When the gas-phase dissociative ionization e⁻ + AlCl3(NHMe2) → AlCl3⁺ + HNMe2 + 2 e⁻ is calculated with r2SCAN-D4//ωB97X-D3(BJ) (remark: not checked against measurements), the thermodynamic threshold energy at 0 K is 12.98 eV. We ran CCSD(T)//ωB97X-D3(BJ) on the gas-phase dissociative ionization e⁻ + GeH2(CO) → GeH2⁺ (as loosely held pieces) + CO + 2 e⁻ (remark: not checked against measurements) and found that its thermodynamic threshold energy at 0 K is 9.51 eV. When the gas-phase dissociative electron attachment e⁻ + SnMe(NH2) → Sn(NH2) + CH3⁻ is calculated with CCSD(T)//ωB97X-D3(BJ) (remark: not checked against measurements), the thermodynamic threshold energy at 0 K is 2.41 eV. When the gas-phase dissociative electron attachment e⁻ + SnClI2 → SnI2 + Cl⁻ is calculated with ωB97M-V//ωB97X-D3(BJ) (remark: not checked against measurements), the thermodynamic threshold energy at 0 K is -1.45 eV. We ran r2SCAN-D4//ωB97X-D3(BJ) on the gas-phase dissociative electron attachment e⁻ + HfCpBr → HfBr + Cp⁻ (remark: not checked against measurements; a ground state's spin is unsure) and found that its thermodynamic threshold energy at 0 K is 3.08 eV. When dissociative electron attachment to gas-phase TaF₅(C₂H₄) yielding F⁻ and TaF₄(C₂H₄) is calculated with r2SCAN-D4//ωB97X-D3(BJ) (remark: not checked against measurements), the thermodynamic threshold energy at 0 K is 2.30 eV. We ran PBE0-D3(BJ)//ωB97X-D3(BJ) on the gas-phase dissociative electron attachment e⁻ + W(CF3)Cl5 → W(CF3)Cl4 + Cl⁻ (remark: not checked against measurements) and found that its thermodynamic threshold energy at 0 K is -1.30 eV. We ran CCSD(T)//ωB97X-D3(BJ) on the gas-phase dissociative ionization e⁻ + SnCl(NMe2) → SnCl + NMe2⁺ + 2 e⁻ (remark: not checked against measurements; a ground state's spin is unsure; the ion is taken intact, though it has a lower isomer) and found that its thermodynamic threshold energy at 0 K is 11.82 eV. When O₂CH⁻ formation from gaseous Ni(O₂CH)₂ by electron-induced ion-pair dissociation, leaving Ni(O₂CH)⁺ is calculated with r2SCAN-D4//ωB97X-D3(BJ) (remark: not checked against measurements; a ground state's spin is unsure), the thermodynamic threshold energy at 0 K is 9.13 eV. We ran r2SCAN-D4//ωB97X-D3(BJ) on the gas-phase dissociative ionization e⁻ + MoCpMe2 → MoCpMe⁺ + CH3 + 2 e⁻ (remark: not checked against measurements; a ground state's spin is unsure) and found that its thermodynamic threshold energy at 0 K is 8.30 eV. When the gas-phase EI fragmentation RhCl₂(OH) + e⁻ → [RhCl(OH)]⁺ + Cl + 2e⁻ is calculated with B2GP-PLYP-D3(BJ)//ωB97X-D3(BJ) (remark: not checked against measurements; a ground state's spin is unsure), the thermodynamic threshold energy at 0 K is 12.02 eV. We ran PBE0-D3(BJ)//ωB97X-D3(BJ) on the gas-phase dissociative ionization e⁻ + Rh(C5Me5)(C2H4) → Rh(C5Me5)⁺ + C2H4 + 2 e⁻ (remark: not checked against measurements) and found that its thermodynamic threshold energy at 0 K is 7.60 eV.